At the r²SCAN level, a neutral Si vacancy (V_Si) in Ba₃Si₂B₆O₁₆ in P-1 (Si-rich) shows a unrelaxed formation energy of 15.18 eV.
According to r²SCAN, a neutral V vacancy in Na3VO3S in R3c (V-rich) has a unrelaxed formation energy of 15.47 eV.
According to r²SCAN, a neutral Nb vacancy (V_Nb) in CoNb₃S₆ in P6₃22 (site 4f at 1/3 2/3 0.5, Nb-rich) has a unrelaxed formation energy of 5.97 eV.
According to r²SCAN, a neutral Mg vacancy (V_Mg) in CuMg₂InS₄ in I-42m (Mg-rich) has a unrelaxed formation energy of 5.01 eV.
According to r²SCAN, a neutral Bi vacancy in Ag3BiSe4 in C2/m (Bi-rich) has a unrelaxed formation energy of 2.52 eV.
At the r²SCAN level, a neutral Sn vacancy (V_Sn) in Cu₆SnWS₈ in F-43m (Sn-rich) shows a unrelaxed formation energy of 4.40 eV.
According to r²SCAN, a neutral Ge vacancy (V_Ge) in ordered Sn₀.₇₅Ge₀.₂₅O₂ in Immm (Ge-rich) has a unrelaxed formation energy of 13.22 eV and a change of net moment of 2 μB.
According to r²SCAN, a neutral In vacancy (V_In) in LaPd₂In in P6₃/mmc (In-rich) has a unrelaxed formation energy of 2.38 eV.
According to r²SCAN, a neutral Zr vacancy in ZrTi2O in Cmmm (Zr-rich) has a unrelaxed formation energy of 3.95 eV.
At the r2SCAN+rVV10 level, a neutral O vacancy (Vac_O) in V₂MoO₈ in Cmm2 (site 4e at 0 0.19 0.61, O-rich) (remark: Another defect let the crystal relax to a form that is 2 meV per atom lower, so the crystal is unstable at 0 K, and these numbers are for the undistorted form) shows a unrelaxed formation energy of 3.48 eV.
At the r²SCAN level, a neutral Si vacancy (V_Si) in Ba₃Ca₂Si₂N₆ in C2/c (Si-rich) shows a unrelaxed formation energy of 10.70 eV and a change of net moment of 2 μB.
At the r²SCAN level, a neutral Sn vacancy (V_Sn) in YAgSn in P6₃mc (Sn-rich) shows a unrelaxed formation energy of 3.37 eV.
At the r²SCAN level, a neutral Ge vacancy (V_Ge) in BaAg₂GeS₄ in I-42m (Ge-rich) shows a unrelaxed formation energy of 5.40 eV.
According to r²SCAN, a neutral Pt vacancy (V_Pt) in SrCa₂Pd₂Pt₇ in R-3m (site 18h at 0.17 0.83 0.25, Pt-rich) has a unrelaxed formation energy of 2.36 eV.
At the r²SCAN level, a neutral Sn vacancy (Vac_Sn) in V₃Sn in Pm-3n (Sn-rich) shows a unrelaxed formation energy of 4.41 eV.
According to r²SCAN, a neutral Hf vacancy (V_Hf) in ordered Hf₀.₅Ti₀.₅O₂ in P1 (site 1a at 0 0 0, Hf-rich) has a unrelaxed formation energy of 18.62 eV and a change of net moment of 2 μB.
At the r²SCAN level, a neutral Si vacancy (V_Si) in X2-yttrium oxyorthosilicate in C2/c (Si-rich) shows a unrelaxed formation energy of 15.93 eV.
At the r²SCAN level, a neutral Au vacancy (V_Au) in CuAu₂F₈ in P2₁/c (Au-rich) shows a unrelaxed formation energy of 6.53 eV.
At the r²SCAN level, a neutral Ti vacancy (V_Ti) in indium titanate in Pnma (Ti-rich) shows a unrelaxed formation energy of 17.32 eV and a change of net moment of 2 μB.
According to r²SCAN, a neutral Si vacancy (V_Si) in Ag₂ZnSiO₄ in Pc (Si-rich) has a unrelaxed formation energy of 14.80 eV.
At the r²SCAN level, a neutral C vacancy (V_C) in Ba₄CaCu₂O₆(CO₃) in Amm2 (C-rich) shows a unrelaxed formation energy of 8.76 eV and a change of net moment of 2 μB.
According to r²SCAN, a neutral C vacancy (V_C) in Ba₃Sc(CO₃)F₇ in Cmcm (C-rich) has a unrelaxed formation energy of 10.15 eV.
According to r²SCAN, a neutral Ti vacancy (V_Ti) in Ba₄Ti₁₁O₂₆ in P1 (site 1a at 0.12 0.87 0.32, Ti-rich) has a unrelaxed formation energy of 16.20 eV and a change of net moment of 2 μB.
At the r²SCAN level, a neutral Pd vacancy (V_Pd) in AgPdF₆ in P-1 (Pd-rich) shows a unrelaxed formation energy of 10.27 eV.